Calculated properties

Crystal, Space group, Case, Method, Remark, Result
α-quartz silica, P3_221, "Al_Si-Na_i pair, charge -1, spin 1/2, about C1 symmetry, nucleus: Na with 6 O at 2.19 to 2.43 Å, part of the defect, 2.7 Å from the atom with the most spin", HSE06 hybrid DFT, this charge is never the stable one; the isotropic part lacks core polarization, principal ²³Na hyperfine coupling constant (smallest in magnitude) 8.03 MHz; ²³Na A-tensor eigenvalue with the second-largest absolute value 8.12 MHz; largest-magnitude principal value of the ²³Na hyperfine tensor 9.45 MHz
"layered hexagonal (held flat) AlN with Mg on 12.5% of the cation sites and Hf on 12.5% of the cation sites, with the dopants filling adjacent basal planes in turn", -, "stress-free, Al36Mg6Hf6N48 cell", r2SCAN meta-GGA, not checked against measurements, lattice parameter a 3.416 Å; c-axis lattice constant 4.199 Å
theta-aluminum oxide, -, "Vac_Al defect, on Al bonded to 4 O at 1.77 Å on average, magnetization 1 μB per cell at charge -2 and 0 μB per cell at charge -3", HISS, an unsure charge correction; such values missed their lab check, "photon energy of vertical emission on electron capture at charge -2, if radiative 3.14 eV; optical ionization energy (vertical) for electron detrapping from charge -3 6.34 eV; classical (Franck-Condon) emission energy for radiative hole capture at charge -3 1.50 eV; E_opt (vertical), hole photoionization to the valence band from charge -2 4.70 eV"
amorphous In-Ga-Zn oxide (In:Ga:Zn = 1:2:1), -, "O atom (bonded to 2 In and 1 Ga; 3.56 Å from the defect) at interstitial H (charge +1; as a hydroxyl; nearest metals Ga at 2.4 Å, Ga at 2.4 Å, Zn at 2.6 Å, Zn at 2.7 Å and In at 2.8 Å)", r2SCAN meta-GGA, such values missed their lab check; a learned potential made the glass, ¹⁷O QCC (C_Q) 5.04 MHz; η_Q 0.44